According to r²SCAN-D4/SMD//B3LYP-D4 with 12 explicit outer waters, the aqueous equilibrium [Co(C2H4NO2)(H2O)4]²⁺ + C2H4NO2⁻ ⇌ [Co(C2H4NO2)2(H2O)2]⁺ + 2 H2O (ligand, in any protonation state: glycinate) (remark: the same calculation in ωB97M-V/SMD missed its lab check; the method's mean absolute error on like measurements is 2.9 log units) has a log K for binding at 25 °C of 11.8.
At the ωB97M-V/SMD//B3LYP-D4 with no outer waters level, the formation of [V(C₆H₅O₇)(H₂O)₃] and 3 H₂O from aqueous [V(H₂O)₆]³⁺ and C₆H₅O₇³⁻ (ligand, in any protonation state: citrate) (remark: this method missed its lab check; the method's mean absolute error on like measurements is 9.3 log units) shows a log K for binding at 25 °C of 38.1 and a ΔG°_rxn(25 °C) of -217.5 kJ/mol.
According to PBE0-D3(BJ)/SMD//B3LYP-D4 with no outer waters, the aqueous equilibrium [Co(H2O)6]²⁺ + C5H7NO4²⁻ ⇌ [Co(C5H7NO4)(H2O)3] + 3 H2O (ligand, in any protonation state: L-glutamate) (remark: the same calculation in ωB97M-V/SMD missed its lab check; the method's mean absolute error on like measurements is 10.0 log units) has a log K for binding at 25 °C of 21.2.
At the PBE0-D3(BJ)/SMD//B3LYP-D4 with no outer waters level, the aqueous-phase complex formation equilibrium [Rh(H₂O)₆]³⁺ + NO₃⁻ ⇄ [Rh(NO₃)(H₂O)₅]²⁺ + H₂O (ligand, in any protonation state: nitrate) (remark: the same calculation in ωB97M-V/SMD missed its lab check; the method's mean absolute error on like measurements is 10.0 log units) shows a log K for binding at 25 °C of 6.8.
At the PBE0-D3(BJ)/SMD//B3LYP-D4 with no outer waters level, the complexation reaction [Ti(H₂O)₆]³⁺ + C₂O₄²⁻ = [Ti(C₂O₄)(H₂O)₄]⁺ + 2 H₂O in water (ligand, in any protonation state: oxalate) (remark: the same calculation in ωB97M-V/SMD missed its lab check; the method's mean absolute error on like measurements is 10.0 log units) shows a log K for binding at 25 °C of 24.3.
According to ωB97M-V/SMD//B3LYP-D4 with no outer waters, the aqueous equilibrium [Sc(H2O)7]³⁺ + Cl⁻ ⇌ [ScCl(H2O)5]²⁺ + 2 H2O (remark: this method missed its lab check; the method's mean absolute error on like measurements is 9.3 log units) has a log K for binding at 25 °C of 9.8 and a ΔG°_rxn(25 °C) of -55.8 kJ/mol.
According to ωB97M-V/SMD//B3LYP-D4 with no outer waters, the aqueous equilibrium [Ir(H2O)6]³⁺ + C2H3O2⁻ ⇌ [Ir(C2H3O2)(H2O)5]²⁺ + H2O (ligand, in any protonation state: acetate) (remark: this method missed its lab check; the method's mean absolute error on like measurements is 9.3 log units) has a log K for binding at 25 °C of 16.8 and a ΔG°_rxn(25 °C) of -95.7 kJ/mol.
According to LC-ωPBE-D3(BJ)/SMD//B3LYP-D4 with no outer waters, [Au(NO₃)(H₂O)₃]²⁺ + NO₃⁻ = [Au(NO₃)₂(H₂O)₂]⁺ + H₂O (aqueous) (ligand, in any protonation state: nitrate) (remark: the same calculation in ωB97M-V/SMD missed its lab check; the method's mean absolute error on like measurements is 10.4 log units) has a log K for binding at 25 °C of 8.5.
According to ωB97M-V/SMD//B3LYP-D4 with 12 explicit outer waters, the reaction of [VO(H₂O)₅]²⁺ with HPO₄²⁻ in water to give [VO(HPO₄)(H₂O)₄] and H₂O (ligand, in any protonation state: phosphate) (remark: this method missed its lab check; the method's mean absolute error on like measurements is 2.5 log units; a structure keeps a stray imaginary mode) has a log K for binding at 25 °C of 6.6 and a ΔG°_rxn(25 °C) of -37.4 kJ/mol.
According to LC-ωPBE-D3(BJ)/SMD//B3LYP-D4 with no outer waters, the reaction [Mo(H₂O)₆]³⁺ + C₂H₄NO₂⁻ ⇌ [Mo(C₂H₄NO₂)(H₂O)₄]²⁺ + 2 H₂O in aqueous solution (ligand, in any protonation state: glycinate) (remark: the same calculation in ωB97M-V/SMD missed its lab check; the method's mean absolute error on like measurements is 10.4 log units) has a log K for binding at 25 °C of 22.4.
At the LC-ωPBE-D3(BJ)/SMD//B3LYP-D4 with no outer waters level, ligand exchange in water (C₂H₈N₂ + [Fe(C₂H₈N₂)₂(H₂O)₂]³⁺ ⇌ [Fe(C₂H₈N₂)₃]³⁺ + 2 H₂O) (ligand, in any protonation state: ethylenediamine) (remark: the same calculation in ωB97M-V/SMD missed its lab check; the method's mean absolute error on like measurements is 10.4 log units) shows a log K for binding at 25 °C of 22.1.
At the PBE0-D3(BJ)/SMD//B3LYP-D4 with 12 explicit outer waters level, the aqueous-phase complex formation equilibrium [Rh(H₂O)₆]³⁺ + C₂H₂N₃⁻ ⇄ [Rh(C₂H₃N₃)(OH)(H₂O)₄]²⁺ + H₂O (ligand, in any protonation state: 1,2,4-triazole) (remark: the same calculation in ωB97M-V/SMD missed its lab check; the method's mean absolute error on like measurements is 3.3 log units) shows a log K for binding at 25 °C of 17.6.
At the PBE0-D3(BJ)/SMD//B3LYP-D4 with no outer waters level, the aqueous equilibrium [Pd(NO3)(H2O)3]⁺ + NO3⁻ ⇌ [Pd(NO3)2(H2O)2] + H2O (ligand, in any protonation state: nitrate) (remark: the same calculation in ωB97M-V/SMD missed its lab check; the method's mean absolute error on like measurements is 10.0 log units) shows a log K for binding at 25 °C of 2.7.
At the ωB97M-V/SMD//B3LYP-D4 with no outer waters level, the uptake of C₆H₄O₂²⁻ by [Al(C₆H₄O₂)₂(H₂O)₂]⁻ in aqueous solution, yielding [Al(C₆H₄O₂)₃]³⁻ + 2 H₂O (ligand, in any protonation state: catecholate) (remark: this method missed its lab check; the method's mean absolute error on like measurements is 9.3 log units) shows a log K for binding at 25 °C of 21.3 and a ΔG°_rxn(25 °C) of -121.4 kJ/mol.
At the r²SCAN-D4/SMD//B3LYP-D4 with no outer waters level, the aqueous-phase complex formation equilibrium [Ti(H₂O)₆]³⁺ + C₂H₄NO₂⁻ ⇄ [Ti(C₂H₅NO₂)(OH)(H₂O)₄]²⁺ + H₂O (ligand, in any protonation state: glycinate) (remark: the same calculation in ωB97M-V/SMD missed its lab check; the method's mean absolute error on like measurements is 10.1 log units) shows a log K for binding at 25 °C of 24.5.
At the ωB97M-V/SMD//B3LYP-D4 with 12 explicit outer waters plus a DLPNO-CCSD(T) correction found without them level, [Hg(NO₃)(H₂O)₅]⁺(aq) + NO₃⁻(aq) ⇌ [Hg(NO₃)₂(H₂O)₄](aq) + H₂O (ligand, in any protonation state: nitrate) (remark: the same calculation in ωB97M-V/SMD missed its lab check; the method's mean absolute error on like measurements is 2.3 log units) shows a log K for binding at 25 °C of -1.6.
At the r²SCAN-D4/SMD//B3LYP-D4 with no outer waters level, the ligand substitution [Hg(C₃H₄N₂)(H₂O)₅]²⁺ + C₃H₄N₂ ⇄ [Hg(C₃H₄N₂)₂(H₂O)₂]²⁺ + 3 H₂O in aqueous medium (ligand, in any protonation state: imidazole) (remark: the same calculation in ωB97M-V/SMD missed its lab check; the method's mean absolute error on like measurements is 10.1 log units) shows a log K for binding at 25 °C of 11.1.
At the ωB97M-V/SMD//B3LYP-D4 with 12 explicit outer waters plus a DLPNO-CCSD(T) correction found without them level, the reaction [Pt(C₂O₄)(H₂O)₂] + C₂O₄²⁻ ⇌ [Pt(C₂O₄)₂]²⁻ + 2 H₂O in aqueous solution (ligand, in any protonation state: oxalate) (remark: the same calculation in ωB97M-V/SMD missed its lab check; the method's mean absolute error on like measurements is 2.3 log units) shows a log K for binding at 25 °C of 5.6.
According to r²SCAN-D4/SMD//B3LYP-D4 with 12 explicit outer waters, the solution equilibrium F^- + [CeF(H₂O)₇]^3+ <=> [CeF₂(H₂O)₆]^2+ + H₂O with water as the solvent (remark: the same calculation in ωB97M-V/SMD missed its lab check; the method's mean absolute error on like measurements is 2.9 log units) has a log K for binding at 25 °C of 8.2.
According to ωB97M-V/SMD//B3LYP-D4 with no outer waters, the reaction of [Ge(H₂O)₄]²⁺ with C₂H₃O₂⁻ in water to give [Ge(C₂H₄O₂)(OH)(H₂O)]⁺ and 2 H₂O (ligand, in any protonation state: acetate) (remark: this method missed its lab check; the method's mean absolute error on like measurements is 9.3 log units) has a log K for binding at 25 °C of 17.1 and a ΔG°_rxn(25 °C) of -97.5 kJ/mol.
At the LC-ωPBE-D3(BJ)/SMD//B3LYP-D4 with no outer waters level, the conversion of [CuBr(H₂O)₃] to [CuBr₂]⁻ in water by uptake of one Br⁻ ion and loss of 3 H₂O (remark: the same calculation in ωB97M-V/SMD missed its lab check; the method's mean absolute error on like measurements is 10.4 log units) shows a log K for binding at 25 °C of 14.1.
According to PBE0-D3(BJ)/SMD//B3LYP-D4 with 12 explicit outer waters, the aqueous-phase complex formation equilibrium [Rh(H₂O)₆]³⁺ + C₆H₄N₃⁻ ⇄ [Rh(C₆H₅N₃)(OH)(H₂O)₄]²⁺ + H₂O (ligand, in any protonation state: benzotriazole) (remark: the same calculation in ωB97M-V/SMD missed its lab check; the method's mean absolute error on like measurements is 3.3 log units) has a log K for binding at 25 °C of 13.6.